Compound	Symmetry	System	Method	Remark	Result
amorphous InGaZnO_x (In/Ga/Zn molar ratio 2/1/3)	-	H atom (neighbours Ga at 1.55 Å (which has 3 O), Zn at 1.89 Å (4 O); nearest O at 2.47 and 2.64 Å) at interstitial H (charge -1; as H on metal; nearest metals Ga at 1.6 Å, Zn at 1.9 Å, Zn at 3.1 Å, In at 3.2 Å and In at 3.3 Å)	r²SCAN	such values missed their lab check, which had only other elements; a learned potential made the glass; usually not the lowest form at this charge; includes a lasting rearrangement of the glass	²H C_Q 0.094 MHz; asymmetry parameter η of the electric field gradient tensor 0.08
Al₃Ti	No. 139	random substitution of aluminum by chlorine, D0_22 phase, defects on 8% of Al sites, or 6.2 per 100 total sites, no lattice vibrations, isotropic average	LDA + Kubo-Greenwood on PBEsol geometries	-	ρ_0 164 μΩ·cm; ratio of residual resistivity ρ_0 to defect content 26 μΩ cm per % of sites
α-cristobalite SiO₂(101) surface with 4.9 single silanol groups/nm²	-	reaction O-GeCl3* + H2O → O-GeCl2(OH)* + HCl (co-reactant's ligand exchange; following O-H* + GeCl4 → O-GeCl3* + HCl; the grafted Ge is bonded to one O of the surface), 1.63 nm² supercell	transition-state theory on r2SCAN+rVV10	this method missed its lab check on barriers	log10 reaction rate (s⁻¹ per free site, from the gas, 1 Torr, 100 °C) 0.7; log10 reaction rate (s⁻¹ per free site, from the gas, 1 Torr, 200 °C) 0.6; log10 reaction rate (s⁻¹ per free site, from the gas, 1 Torr, 300 °C) 0.5; log10 reaction rate (s⁻¹ per free site, from the gas, 1 Torr, 400 °C) 0.4; lg(k/s⁻¹) for passage over the barrier from the adsorbed state at 100 °C 2.4; lg(k/s⁻¹) for passage over the barrier from the adsorbed state at 200 °C 4.1
amorphous InGaZnO_x (In/Ga/Zn molar ratio 1/1/2)	-	Zn atom (bonded to 4 O; 3.43 Å from the defect) at an O vacancy with one H 3.1 Å away (charge -1; as H on metal; the missing O was bonded to 2 Ga and 1 Zn; the metals nearest to the vacant site are In at 1.8 Å, Zn at 2.1 Å, Ga at 2.7 Å, In at 3.0 Å and Ga at 3.1 Å)	LAK on r2SCAN geometries	such values missed their lab check; a learned potential made the glass; it may ionize in a larger cell; metals trap two of the electrons, and in HSE06 such forms are almost never as stable as charge +1; the sign means little, as η is near 1	QCC C_Q for Zn-67 -16.1 MHz
oxygen vacancy in amorphous In–Ga–Zn–O (In:Ga:Zn = 2:1:2)	-	Fermi energy at E_C, chemical potential set by ½O₂	r²SCAN	a learned potential made the glass; not checked against measurements	spread (σ) between samples of the formation energy at the lowest-energy site, charge state +2 0.22 eV
bare Cu(111)	-	gain peak (mostly the C-O stretch of CO bonded to Mo; the 2nd highest in wavenumber of 3 such) in the infrared difference spectrum (after less before, reacting groups only, field normal to the surface, 20 cm-1 line width) of the step Mo(CO)6 → Mo(CO)5* + CO*, 0.9 nm² cell	r2SCAN+rVV10	such values missed their lab check in r2SCAN+rVV10; the product may have lower forms	vibrational frequency in the harmonic approximation 2032 cm⁻¹
surface reaction AlClI* → AlI* + Cl* on aluminum-terminated D023-ZrAl₃(110)	-	-	rev-vdW-DF2	this method puts whole depositions too far uphill	energy of reaction with all species adsorbed separately 0.13 eV
wurtzite AlN	P63mc	Li on Al's site, charge +1, spin 3/2, about C3v symmetry, nucleus: Al with 4 N at 1.87 to 1.90 Å, 1.9 Å from the atom with the most spin, mean of 6 alike	PBEsol on HSE06 geometries	the isotropic part lacks core polarization	isotropic component of the aluminum-27 hyperfine interaction -7.00 MHz; ²⁷Al anisotropic hyperfine constant b (A∥ = a + 2b) 0.37 MHz
amorphous gallium-zinc oxide (2:1 Ga:Zn)	-	Zn atom (bonded to 4 O; 3.36 Å from the defect) at interstitial H (charge -1; as H on metal; nearest metals Ga at 1.6 Å, Zn at 1.8 Å, Ga at 3.0 Å, Ga at 3.1 Å and Ga at 3.2 Å)	r²SCAN	not checked against measurements; a learned potential made the glass; usually not the lowest form at this charge; includes a lasting rearrangement of the glass; without the cell's charged background, about 0.2 eV higher per unit of positive charge; with the core hole its sign may differ	Zn 1s BE shift (initial state only) vs. mean Zn BE of the defect-free film -0.34 eV; ΔE_B(Zn 1s, initial state) with respect to the same site in the defect-free cell -0.14 eV
clean Ge(001)-(2×1) under −3.0% biaxial strain	-	neutral In atom on Ge's site, 1.20 nm² surface cell	rev-vdW-DF2//r2SCAN+rVV10	r2SCAN+rVV10 missed its lab check	energy of the atom in the outermost layer relative to the ninth layer -0.99 eV; segregation energy from the ninth to the second atomic layer, negative if favourable -0.43 eV; third-layer segregation energy between the dimer rows, referenced to the ninth layer, negative if favourable -0.36 eV; E_seg(9→4), inter-row site, negative = favourable -0.16 eV; ΔE(9→4) under a dimer row, negative when favorable -0.06 eV; segregation energy to the 6th atomic layer from the 9th (negative = energetically favored) -0.06 eV
amorphous In-Ga-Zn oxide (In:Ga:Zn = 4:1:1)	-	O atom (bonded to 2 In and 1 Ga at 1.80 to 2.11 Å), defect-free, quenched sample 5	HSE06 on r2SCAN geometries	such values missed their lab check; a learned potential made the glass	¹⁷O QCC (C_Q) 5.74 MHz
β-Ga2O3	C2/m	Be on Ga's site next to Li on Ga's site, charge -2, spin 1/2, on the Ga site with 4 O at a mean 1.84 Å and the Ga site with 6 O at a mean 2.00 Å, about C1 symmetry, nucleus: Ga with 4 O at 1.82 to 1.88 Å, 1.88 Å from the atom with the most spin	HSE	the isotropic part lacks core polarization	gallium-69 contact hyperfine constant -96.7 MHz; anisotropic part (A∥ − a_iso)/2 of the ⁶⁹Ga hyperfine interaction 1.67 MHz
tetragonal P4mm PbTiO₃ (001) grown on a SrO-terminated SrRuO₃(001) bottom electrode and capped with a Pd(001) top electrode, in short circuit	-	film 17 cation planes thick, TiO₂-terminated, cubic perovskite SrRuO₃ and fcc Pd both strained to fit the film, abrupt interfaces and a single domain, polarized downward, planes counted in the direction of P	r2SCAN+rVV10	not checked against measurements	avg. cation Bader charge, cation plane no. 1 2.23 e; avg. cation Bader charge, cation plane no. 2 1.44 e; avg. cation Bader charge, cation plane no. 3 2.30 e; avg. cation Bader charge, cation plane no. 4 1.43 e; avg. cation Bader charge, cation plane no. 5 2.31 e; avg. cation Bader charge, cation plane no. 6 1.43 e
Ge(100)-(2×1), with one H on each dimer atom	-	etch step (*Ge)2(*GeH)Ge• + C2F6(g) → (*Ge)2(*GeH)GeF + CF3(CF2)(g) (the dangling bond taking F from C2F6), 1.28 nm² cell	HSE06-D3(BJ)//r2SCAN+rVV10	its k-points omit Γ, so the gap may be too wide	E_LUMO of the reacted slab (E_vac = 0, any gas product removed) -3.67 eV
amorphous In-Ga-Zn oxide (In:Ga:Zn = 3:2:1)	-	102 O atoms, defect-free, quenched sample 4	r²SCAN	such values missed their lab check; a learned potential made the glass	mean absolute ¹⁷O quadrupolar coupling constant C_Q over all sites 3.73 MHz; magnitude of the ¹⁷O quadrupole coupling constant C_Q averaged over the 46 atoms with 3 metal nearest neighbors 4.80 MHz; magnitude of the ¹⁷O quadrupole coupling constant C_Q averaged over the 55 atoms with 4 metal nearest neighbors 2.85 MHz
GaSb	-	Pdᵢ, chemical potentials referenced to the elemental phases	r2SCAN+rVV10 with HSE06 band edges	an unsure finite-size correction; a lower state may be missing; not checked against measurements	formation energy with the Fermi level at midgap 0.59 eV; stable charge state q at midgap E_F 0.00 e